the reaction Ta(CH3O)2(NH2)* → Ta(CH3O)2* + NH2* on N-terminated ε-TaN(10-11); rev-vdW-DF2 (remark: this method puts whole depositions too far uphill); surface reaction energy ΔE, each adsorbate in its own cell: -0.45 eV
single Cl atom adsorbed on the Se side of free-standing 2H Janus MoSSe monolayer; HSE06 (remark: such sites, shapes and spins missed their lab check); elevation of the chlorine atom above the sheet's outer plane of atoms with charge 0: 2.49 Å; net Bader charge of Cl in the 0 charge state: -0.38 e; total spin moment, charge state -1: 0.0 μ_B; Cl–Se bond length to the nearest neighbor (q = -1): 3.11 Å; elevation of the chlorine atom above the sheet's outer plane of atoms with charge -1: 2.51 Å; net Bader charge of Cl in the -1 charge state: -0.74 e
TiSi (titanium monosilicide) in Pnma, vacancy-mediated Ir diffusion, on Si's site, paired with a vacancy of Si, axes b < c < a; r²SCAN (remark: not checked against measurements; an upper bound; activation energies built on it missed their lab check); migration barrier Em (∥ [010]): 3.02 eV; upper limit on the migration energy for diffusion in all three dimensions: 3.32 eV; highest transition-state energy among the impurity hops, referenced to the ground-state impurity–vacancy complex: 3.02 eV
reaction ScCp3(g) + 5/4 SiH3Cl(g) → ScSi(s) + 3 CpH(g) + 1/4 SiHCl3(g) + 1/2 HCl(g); RPBE//rev-vdW-DF2 (remark: this method missed its lab check, putting depositions too far uphill); reaction energy (electronic): 1.13 eV; Gibbs reaction energy at 200 °C, all gases at 1 bar each: 0.07 eV; Gibbs reaction energy at 300 °C, all gases at 1 bar each: -0.17 eV; Gibbs reaction energy at 400 °C, all gases at 1 bar each: -0.39 eV